Simulation summary

When one Ne atom in non-crystalline sp² BN is calculated with PBE0-D3(BJ) on r2SCAN+rVV10 geometries (remark: not checked against measurements; the glass is a bond-switching model; in some cells counted from a lower form of the glass), the barrier to diffusion (highest point of the easiest path through the glass, relative to the lowest site, median over 5 cells) is 1.81 eV.

When one NH3 molecule in borophosphosilicate glass with three B and two P to 14 Si (modelled as Si28B6P4O75) is calculated with PBE0-D3(BJ) on r2SCAN+rVV10 geometries (remark: not checked against measurements; the glass is a bond-switching model; in some cells a lower path may be missing, or a structure isn't fully relaxed, or the barrier is only a lower bound for its path), the barrier to diffusion (highest point of the easiest path through the glass, relative to the lowest site, median over 5 cells) is 1.62 eV.

When one H2 molecule in TiSi2O6 in non-crystalline form (at the bottleneck of one simulation cell, within a ring of 2 Ti, 4 Si and 6 O, centered 1.94 Å from the nearest atom of the unperturbed glass, shortest contact H···O 2.26 Å) is calculated with rev-vdW-DF2 on r2SCAN+rVV10 geometries (remark: not checked against measurements; a learned potential made the glass; counted from a lower form of the glass), the barrier to diffusion (highest point of the easiest path through the glass, relative to the lowest site) is 0.54 eV.

When one NO molecule in organosilica glass (SiCOH) with Si:CH3 = 3:1 (model composition Si30C10O55H30) is calculated with rev-vdW-DF2 on r2SCAN+rVV10 geometries (remark: not checked against measurements; the glass is a bond-switching model; the search can miss sites where the gas takes an electron or reacts; in some cells the gas only turns or shifts at the saddle, or the top is approximate, as no saddle converged, or the barrier is only a lower bound for its path, or a lower site may be missing), the barrier to diffusion (highest point of the easiest path through the glass, relative to the lowest site, median over 5 cells) is 0.64 eV.